Re (single atom) / free-standing pristine 1L 1T-PtS2 by r²SCAN+rVV10 (remark: not checked against measurements; assumes that the spin changes freely; at its deepest site the atom has taken the place of one Pt, which it pushed off) → out-of-plane migration barrier through the layer, starting at the deepest site 1.74 eV
single Ru atom on S-deficient freestanding monolayer 1T-SnS2, one S atom removed from the top surface by r²SCAN+rVV10 (remark: not checked against measurements; a lower state that displaces an atom of the sheet isn't counted) → out-of-plane migration barrier through the layer, starting at the deepest site 2.64 eV
one Ga atom on suspended single-layer 1H-WSe2 with a vacancy cluster of one W plus three nearest-neighbour Se atoms, cut from the top face by HSE06+rVV10 on r²SCAN+rVV10 geometries (remark: not checked against measurements; leaving the opening costs more) → out-of-plane migration barrier through the layer, starting at the deepest site 0.94 eV
one Cd atom on suspended single-layer 1H-MoTe2 containing one Mo vacancy by RPBE on r²SCAN+rVV10 geometries (remark: not checked against measurements; assumes that the spin changes freely) → out-of-plane migration barrier through the layer, starting at the deepest site 0.98 eV
GaSe monolayer, free-standing, with one top-side Se point vacancy and one Zr atom by HSE06+rVV10 on r²SCAN+rVV10 geometries (remark: not checked against measurements; assumes that the spin changes freely; a lower state that displaces an atom of the sheet isn't counted) → out-of-plane migration barrier through the layer, starting at the deepest site 2.84 eV
one V atom on suspended single-layer 1H-MoSe2 with a vacancy cluster of one Mo plus its six nearest-neighbour Se atoms by r²SCAN+rVV10 (remark: not checked against measurements; the top is a crossing of two electronic states; the empty opening is metastable; leaving the opening costs more) → out-of-plane migration barrier through the layer, starting at the deepest site 0.99 eV
one gold atom on an unsupported 1H-MoTe2 monolayer with a pair of tellurium vacancies stacked directly above one another in the two faces by HSE06+rVV10 on r²SCAN+rVV10 geometries (remark: not checked against measurements; leaving the opening costs more; at its deepest site the atom has taken the place of one Mo, which it pushed off) → out-of-plane migration barrier through the layer, starting at the deepest site 0.69 eV
one Cr atom on free-standing pristine monolayer WSe2 in the 1H phase, under 6% biaxial tension by r²SCAN+rVV10 (remark: not checked against measurements; the top is a crossing of two electronic states) → out-of-plane migration barrier through the layer, starting at the deepest site 1.33 eV